First-principles data

At the r2SCAN+rVV10 level, a surface O atom (bonded to Zn, and to Ti of the adsorbate; accepting an H bond from O; 0.1 Å below the adsorbate-free surface's top heavy atom) beside the adsorbed product of the step O-H* + TiCl4 → O-TiCl3* + HCl on hydroxylated wurtzite ZnO(10-10), with 3.0 terminal OH, 3.0 bridging OH and 3.0 H<sub>2</sub>O per nm² of surface (at a coverage of 0.75/nm²) (remark: the product may have lower forms) shows an O–Zn bond length of 1.94 Å, a d(O–Ti_ads) of 1.71 Å and a r(H···A) as hydrogen-bond acceptor from O–H of 1.86 Å.